Ta-Pt compound TaPt, (110) thin film, thickness ≈ 9 Å, indexed as {11-22} in the underlying hexagonal cell by WC -> work function 4.5 eV
scandium hafnium niobium nitride (Sc3Hf2NbN6) (space group C2/m), (010) surface plane, t_film = 14.1 Å by GGA-PBEsol -> work function 2.9 eV
RbTeF6, (11-20) film, about 8 Å thick (on the ordered crystal's own axes), with Br for the outermost F by GGA-PBEsol -> work function 6.9 eV
platinum nickel silicide (PtNi3Si4) (space group P2_1/m), (010) surface plane, t_film = 8.5 Å by vdW-DF-cx -> work function 4.7 eV
V, (111) film, about 8 Å thick, with Ta for the outermost V by HSE06 hybrid DFT -> work function 3.1 eV
vanadium platinum silicide (V2PtSi2) (space group P4/mbm), (100) surface plane, t_film = 6.2 Å by GGA-PBEsol -> work function 4.2 eV
indium gold antimonide (InAu5Sb2) (space group P2_1/m), (100) surface plane, t_film = 9.7 Å by GGA-PBEsol -> work function 4.4 eV
La-Zn compound La8Zn (space group I4/mmm), (110) surface plane, t_film = 7.5 Å by HSE06 hybrid DFT -> work function 2.9 eV
Ba-Mg-In compound Ba6Mg2In (space group Fmmm), (100) surface plane, t_film = 9.1 Å by SG4 -> work function 2.5 eV
calcium palladium aluminum germanide (Ca3PdAl3Ge2) (space group P-62m), (10-10) surface plane, t_film = 18.0 Å by HSE06 hybrid DFT -> work function 3.0 eV
Y-Ga compound YGa6 (space group P4/nbm), (101) surface plane, t_film = 4.6 Å by HISS -> work function 4.5 eV
Pt-Cu compound PtCu2 (space group P-3m1), (11-20) surface plane, t_film = 5.3 Å by r2SCAN meta-GGA -> work function 4.7 eV
Co-Pd compound CoPd (space group P-6m2), (11-20) surface plane, t_film = 6.6 Å by GAM -> work function 4.3 eV
Ta-Pd-Cu compound TaPd6Cu5 (space group Cmmm), (010) surface plane, t_film = 5.9 Å by r2SCAN+SOC -> work function 4.6 eV
V-W compound VW8 (space group I4/mmm), (100) surface plane, t_film = 4.7 Å by r2SCAN+rVV10 -> work function 4.1 eV
Ca-Mg-Rh compound Ca2MgRh3 (space group P6_3/mmc), (10-10) surface plane, t_film = 4.7 Å by GGA-PBEsol -> work function 2.9 eV
Sr-Cu-Ga compound Sr3Cu2Ga7 (space group C2/m), (100) surface plane, t_film = 4.6 Å by r2SCAN meta-GGA -> work function 3.2 eV
chromium carbide (Cr2C) (space group R-3m), (11-20) surface plane, t_film = 5.5 Å by HSE03 -> work function 4.1 eV
hafnium vanadium carbide (Hf2VC3) (space group I4/mmm), (110) surface plane, t_film = 9.0 Å by r2SCAN+SOC -> work function 3.7 eV
UNI (space group P4/nmm), 2D slab, thickness 1 layer by MS1 (remark: doubtful) -> work function 4.4 eV
Fe2Co3Pt4 (space group C2/m), (001) surface, 7.5 Å film by r2SCAN meta-GGA -> work function 4.3 eV
Ir-Ag-Zn compound IrAg2Zn8 (space group Immm), (001) surface plane, t_film = 11.3 Å by GGA-PBEsol -> work function 4.2 eV
scandium nickel phosphide (ScNiP) (space group Pnma), (100) surface plane, t_film = 12.5 Å by DFT-LDA -> work function 4.5 eV
Ca-Pt-In compound Ca3Pt2In3 (space group P-62m), (10-10) surface plane, t_film = 6.4 Å by r2SCAN meta-GGA -> work function 3.0 eV